B1 lithium chloride (110) surface, 19.7 Å thin film; HSE06@PBE; ionisation energy 7.70 eV
TiPtSi2 (100) surface [Pmn21, no. 31], 8.1 Å thin film; PBEsol; work function φ 4.45 eV
WSTe [R3m, no. 160], 2D sheet, 1-layer; PBE (remark: doubtful: it includes the strain energy of another functional's geometry); E_f -0.38 eV atom⁻¹
rutile-type zirconia, point defect Bi_Zr, 1 out of 8; LDA (remark: doubtful); net spin magnetization integrated over the cell 0.488 μB; highest spin magnetic moment among all atomic sites 0.096 μB